Simulation summary

[HSE06] Br3 Cs1 (space group Pnma), (010)-oriented surface, thickness t = 13.1 Å: EA = 3.4 eV
[r2SCAN+SOC] YTi2Rh2 (space group I4/mmm), (100) surface, 8.4 Å film: work function φ = 3.7 eV
[r2SCAN] Cd1 Mg2 O6 Te1 (space group R3), neutral V_{Te} center, 40-atom supercell: net spin magnetic moment per cell = 6 μ_B, largest on-site spin moment = 0.833 μ_B
[LDA] MgIr2O6 (space group P42/mnm), (001) surface, 13.9 Å film: theoretical band-gap energy = 0.0 eV
[HSE06] Al3 Au3 La1, slab cut parallel to the (100) plane, ~9 Å thick, indexed on the ordered crystal's axes, outermost Al replaced by Tl: theoretical band-gap energy = 0.0 eV
[r2SCAN] Al9 Ca1 Sr2 (space group R-3m), neutral V_{Al} center (site 1 of 3), 48-atom supercell: density of states within about 0.4 eV of the Fermi energy = 0.368 states/eV per atom
[vdW-DF3-opt2] F6 Li2 Nb1 (space group P-31m), (10-10)-oriented surface, thickness t = 17.1 Å (remark: doubtful: it includes the strain energy of another functional's geometry): specific surface energy = 0.4 J/m²
[BEEF-vdW] orthorhombic FeSi2, Ir_{Si} center (site 2 of 2), site fraction 1/16: theoretical occupied-unoccupied gap = 0.041 eV